Compound  Space group  experiment  Method  Remark  K/G  Speed of sound (longitudinal) [km s⁻¹]  Shear-wave speed cs [km s⁻¹]  Mean sound speed [km s⁻¹]  Debye temperature TD [K]  κ_min [W/m-K]
Sr8AuN4  #166  -  r2SCAN+rVV10  metallic, and in good metals electrons carry most of the heat  2.05  3.63  1.97  2.20  216  0.46
Mg2MnSe3  Imm2  -  r2SCAN+rVV10  -  3.23  4.48  2.09  2.36  238  0.55
FeNi2Ir  #123  -  r²SCAN  metallic, and in good metals electrons carry most of the heat  2.19  5.46  2.91  3.25  423  1.2
Zr2Pd4Cu3  #12  -  r²SCAN  metallic, and in good metals electrons carry most of the heat  3.29  4.89  2.28  2.56  308  0.86
LiPt3B  #189  -  r²SCAN  metallic, and in good metals electrons carry most of the heat  3.68  4.28  1.91  2.15  267  0.78
CrMnB  Fddd  -  r²SCAN  metallic, and in good metals electrons carry most of the heat  1.13  8.14  5.19  5.70  806  2.3
Ti4InSnN2  #187  -  r²SCAN  metallic, and in good metals electrons carry most of the heat  1.78  6.34  3.60  4.00  491  1.3
VO2  #87  VO2.00 (alloy): Debye temperature = 700 K (powder, calorimetric, from heat capacity at 150 K, semiconducting phase)  r2SCAN+U  -  2.90  7.52  3.66  4.11  534  1.6